First-principles data

- KLuTi2O6 (Pmc21): r2SCAN+U formation energy -3.29 eV/atom
- orthorhombic Rb2FeI2Br2 (P21212, no. 18): r2SCAN+U (remark: the magnetic order is undecided) magnetization M 0.57 μB/atom
- tondiite (Cu3Mg(OH)6Cl2): r2SCAN+rVV10 (remark: the magnetic order is undecided) magnetization M 0.06 μB/atom
- orthorhombic Cr4MnCoC2 (Pmc21, no. 26): DFT (PBE) atomic volume 9.5 A^3/atom
- orthorhombic sodium tetrachlorocobaltate (Na2CoCl4) (Pnma, no. 62): r2SCAN+U+rVV10 atomic volume 24.4 A^3/atom
- orthorhombic scandium disilicide (ScSi2) (Cmcm, no. 63): r2SCAN meta-GGA crystal density 3.33 g cm⁻³, decomposition energy (negative if stable) 73 meV atom⁻¹, atomisation energy per atom 4.96 eV/atom, density of states at the Fermi level 0.35 per eV per atom
- hexagonal manganese arsenide (MnAs) (P6/mmm, no. 191): r2SCAN meta-GGA formation energy -0.17 eV/atom; vs expt.: MnAs (P63/mmc): formation enthalpy -13.7 kcal/mol (298 K)
- orthorhombic Cs2PtTe2 (Immm, no. 71): optB86b-vdW magnetization M 0.00 μB/atom